monoclinic Rb₂NaLi₃H₆ (space group C2) by WC (remark: doubtful) → CBM effective mass 0.53 m_0
orthorhombic antimony(III) phosphate (SbPO₄) (space group Cmcm) by r2SCAN (remark: doubtful) → CBM effective mass 0.73 m_0
trigonal HfZr₂S₄Se₂ (space group P3̄m1) by rVV10 → CBM effective mass 0.58 m_0
LiHg2TlTe2Se2 (space group C2) by r2SCAN → CBM effective mass 0.05 m_0
rhombohedral Bi₃Sb₃WO₁₂ (space group R3) by r2SCAN (remark: doubtful) → CBM effective mass 1.11 m_0
cubic calcium scandium oxide (CaSc₂O₄) (space group Fd3̄m) by MS0 → CBM effective mass 0.90 m_0
SnGe2SiSe8 (space group P-4) by HSE06 → CBM effective mass 0.51 m_0
trigonal Sb₃GaP₄ (space group P3m1) by r2SCAN+D4+SOC (remark: doubtful: the gap is so narrow that the bands may be inverted) → CBM effective mass 0.44 m_0
monoclinic InBiSb₂Se₂Te₄ (space group Pm) by BEEF-vdW → CBM effective mass 0.33 m_0
trigonal CaMg₅Bi₄ (space group P3̄m1) by r2SCAN → CBM effective mass 0.25 m_0
HfSeH2 (space group R-3m) by r2SCAN+rVV10 → CBM effective mass 0.49 m_0
trigonal ZrRuI₆ (space group P31m) by TM → CBM effective mass 1.31 m_0
trigonal RbInSbH (space group P3m1) by r2SCAN+D3(BJ) → CBM effective mass 0.09 m_0
SrGa2P2 (space group P63/mmc) by r2SCAN → CBM effective mass 0.33 m_0
triclinic ordered AuSI₀.₇₅Br₀.₂₅ (space group P1) by optB88-vdW (remark: doubtful: the gap is so narrow that the bands may be inverted) → CBM effective mass 0.58 m_0
orthorhombic ordered Cd₀.₅Hg₀.₂₅Zn₀.₂₅Te (space group Pmm2) by N12 → CBM effective mass 0.03 m_0
tetragonal ordered Cs₁.₅Rb₀.₅N₃Cl (space group P4) by PBEsol → CBM effective mass 0.79 m_0
cubic KSrHgBi (space group F4̄3m) by LDA → CBM effective mass 0.19 m_0
monoclinic GaAl₂BSb₄ (space group Pm) by LDA → CBM effective mass 0.21 m_0
rhombohedral ordered In₀.₆Ga₀.₂Al₀.₂N (space group R3m) by HSE06 → CBM effective mass 0.13 m_0
rhombohedral CsSbTe₂ (space group R3̄m) by HSE06 → CBM effective mass 0.16 m_0
triclinic Cu₂CdSiS₂TeSe (space group P1) by HLE17 → CBM effective mass 0.20 m_0
trigonal Ca₃S₂Se (space group P3̄m1) by r2SCAN+D4 → CBM effective mass 0.42 m_0
orthorhombic RbAuH₂I₄ (space group I222) by r2SCAN → CBM effective mass 0.41 m_0
Sn2Ge2STe3 (space group R3m) by r2SCAN → CBM effective mass 0.26 m_0
trigonal ordered InSn₀.₅Ge₀.₅Te₃ (space group P31m) by HSE06+D3(BJ) → CBM effective mass 0.32 m_0
cubic MgHfF₆ (space group Fm3̄m) by r2SCAN → CBM effective mass 0.62 m_0
BaSr2Al4O9 (space group R-3m) by r2SCAN → CBM effective mass 0.59 m_0
HfSiGe2O8 (space group C2/m) by PBEsol → CBM effective mass 0.34 m_0
rhombohedral ordered AlP₀.₁₂₅As₀.₃₇₅Sb₀.₅ (space group R3m) by PBEsol (remark: doubtful) → CBM effective mass 0.22 m_0
monoclinic Gd₃Na₂InS₆ (space group C2/m) by PBEsol (remark: doubtful) → CBM effective mass 8.25 m_0
tetragonal MnInGaTe₄ (space group I4̄) by r2SCAN (remark: not the ground state) → CBM effective mass 0.68 m_0